Calculated properties

At the r2SCAN level, LiTaSiO5 in P21/c shows an electrons per atom (filled shells, Ta 5d) of 2.3, a band centre from the valence band top (filled shells, Ta 5d) of -3.78 eV, an electrons per atom (filled shells, Si 3p) of 0.8, a band centre from the valence band top (filled shells, Si 3p) of -4.12 eV, an electrons per atom (filled shells, O 2p) of 5.1 and a band centre from the valence band top (filled shells, O 2p) of -2.45 eV. According to r2SCAN, RaTl3 in P63/mmc has a mean Bader basin volume (Ra) of 35.3 Å³ and a mean Bader basin volume (Tl) of 35.8 Å³. According to r2SCAN+rVV10, monoclinic Sr3S2I2 in C2/m has an electrons per atom (filled shells, S 3p) of 5.5, a band centre from the valence band top (filled shells, S 3p) of -0.74 eV, an electrons per atom (filled shells, I 5p) of 5.7 and a band centre from the valence band top (filled shells, I 5p) of -1.64 eV. According to r2SCAN+rVV10, monoclinic cesium holmium thulium telluride Cs3Ho2TmTe6 in C2/m (remark: 4f levels left out) has an energy above hull of 1 meV/atom, a density of 6.03 g/cm³ and a formation energy with spin-orbit coupling of -1.632 eV/atom. At the r2SCAN level, orthorhombic intermetallic LaIrSn2 in Immm shows a volume of 24.5 Å³ per atom. According to HSE06, hexagonal rubidium yttrium indium sulfide RbY2InS4 in P-6m2 has a calculated band gap of 2.36 eV. At the r2SCAN level, BaPdCu2 in R3m shows a wavelength (dip in reflectance) of 560 nm and a reflectance (dip in reflectance) of 45 %. According to r2SCAN, BaNiRhSn2 in I-4m2 has a wavelength (dip in reflectance) of 690 nm and a reflectance (dip in reflectance) of 42 %. At the HSE06 level, orthorhombic CuSr2TeS5 in Cmc21 shows a calculated least direct gap of 1.14 eV and a calculated band gap with spin-orbit coupling of 0.97 eV. At the r2SCAN shifted to the HSE06 gap level, orthorhombic lead cobalt neptunium oxide Pb2CoNpO8 in Cmmm shows a calculated onset above band gap of 0.02 eV, an onset of direct absorption at 10 per μm of 2.23 eV, a direct absorption at 589 nm of 3.2 per μm and an efficiency of an ideal solar cell 0.5 μm thick by direct absorption of 24.0 %. According to r2SCAN, Ru2MnSn in Fm-3m has a permittivity at 633 nm (ε1) of 6.0 and a permittivity at 633 nm (ε2) of 22. According to r2SCAN, orthorhombic intermetallic Au4Ga in Cmmm has a nearest neighbours (Au–Ga) of 2.63 Å.